compound & system & functional & result \\
\hline
tantalum diselenide & 2D slab & MACE-MPA-0 (machine-learned potential) & mean in-plane stiffness (2D Young's modulus) 66.36 N/m \\
platinum disulfide & 2D slab & SevenNet-l3i5 (machine-learned potential) & mean in-plane stiffness (2D Young's modulus) 57.60 N/m \\
Sb2 Sn1 Te4 & 2D slab & DFT (PBE) & mean in-plane stiffness (2D Young's modulus) 72.09 N/m \\
Ge2SSe & sheet & DFT (PBE) & mean in-plane stiffness (2D Young's modulus) 23.23 N/m \\
gallium telluride & 2D slab & DFT (PBE) & mean in-plane stiffness (2D Young's modulus) 53.22 N/m \\
magnesium oxide & 2D slab & DFT-LDA & mean in-plane stiffness (2D Young's modulus) 128.5 N/m \\
germanium selenide & 2D slab & DFT-LDA & mean in-plane stiffness (2D Young's modulus) 48.24 N/m \\
S1 Se1 W1 & 2D slab & DFT-LDA & mean in-plane stiffness (2D Young's modulus) 138.1 N/m \\
lead chloride & 2D slab & PET-OMat-S (machine-learned potential) & mean in-plane stiffness (2D Young's modulus) 15.90 N/m \\
tantalum carbosulfide & 2D slab & PET-MAD-S 1.6 (machine-learned potential) & mean in-plane stiffness (2D Young's modulus) 183.9 N/m \\
As1 Se4 V1 & 2D slab & DFT (PBEsol) & mean in-plane stiffness (2D Young's modulus) 61.13 N/m \\
titanium ditelluride & 2D slab & CHGNet 0.3.0 (machine-learned potential) & mean in-plane stiffness (2D Young's modulus) 14.98 N/m \\
InGaSSe & sheet & DFT (PBE) & mean in-plane stiffness (2D Young's modulus) 56.76 N/m \\
gallium(II) sulfide & 2D slab & PET-OMat-S (machine-learned potential) & mean in-plane stiffness (2D Young's modulus) 74.89 N/m \\
InTe & sheet & PET-MAD-S 1.6 (machine-learned potential) & mean in-plane stiffness (2D Young's modulus) 41.45 N/m \\
Al6 S2 Se3 Te1 & 2D slab & DFT (PBEsol) & mean in-plane stiffness (2D Young's modulus) 71.09 N/m \\
GST124 & 2D slab & rev-vdW-DF2 & mean in-plane stiffness (2D Young's modulus) 82.07 N/m \\
Bi2 Ge2 S5 & 2D slab & DFT-LDA & mean in-plane stiffness (2D Young's modulus) 144.2 N/m \\
vanadium platinum selenide VPtSe4 & 2D slab & DFT (PBEsol) & mean in-plane stiffness (2D Young's modulus) 41.63 N/m; highest spin magnetic moment among all atomic sites 1.235 Bohr magnetons \\
Ge1 Sc2 Se1 Te3 & 2D slab & MACE-MPA-0 (machine-learned potential) & mean in-plane stiffness (2D Young's modulus) 88.29 N/m \\
Bi1 Sb1 Sn1 Te4 & 2D slab & DFT (PBE) & mean in-plane stiffness (2D Young's modulus) 71.21 N/m \\
ordered GaSe0.5S0.5 & 2D slab & DFT-LDA & mean in-plane stiffness (2D Young's modulus) 81.25 N/m \\
Mo1 S1 Se1 & 2D slab & DFT (PBE) & mean in-plane stiffness (2D Young's modulus) 112.7 N/m \\
TaS2 & sheet & PET-OMat-S (machine-learned potential) & mean in-plane stiffness (2D Young's modulus) 87.49 N/m \\